- In2AlGaP2As2 (Fmm2), Pb substituting for Al, 1 in 4: PBE+rVV10L (remark: doubtful: it includes the strain energy of another functional's geometry) substitution energy E_sub 1.9 eV
- hexagonal Co3Si (P6_3/mmc), Fe_Co center, on 1 of 18 sublattice sites: AM05 (remark: doubtful: it includes the strain energy of another functional's geometry) substitution energy E_sub 0.1 eV
- tetragonal BiSi2NbO8 (I-4m2), P_O center (2-fold site), on 1 of 24 sublattice sites: DFT (PBE) (remark: doubtful: it includes the strain energy of another functional's geometry) substitution energy E_sub 6.1 eV
- monoclinic ordered W0.5Mo0.5O3 (Pm), F_O center (site 2 of 6), (001) biaxial strain ε∥ = +3% (ordered-cell indexing), 1 of 24 sublattice sites: rVV10 substitution energy E_sub -0.9 eV
- Ti2Pt2SiGe (P-4m2), Ir substituting for Pt, 1 in 8: r2SCAN meta-GGA substitution energy E_sub 0.6 eV
- hexagonal CrMoCN (P-6m2), O_C center, on 1 of 8 sublattice sites: r2SCAN meta-GGA substitution energy E_sub -2.3 eV
- monoclinic ordered Si0.5Ge0.5 (Cm), Ga_Si center (site 2 of 4), on 1 of 16 sublattice sites: PET-OMat-S (machine-learned potential) substitution energy E_sub 0.1 eV
- orthorhombic TiNiSi2 (Pmmm), vanadium at the Ti position, on 1 of 8 sublattice sites: r2SCAN meta-GGA (remark: doubtful: it includes the strain energy of another functional's geometry) substitution energy E_sub 0.6 eV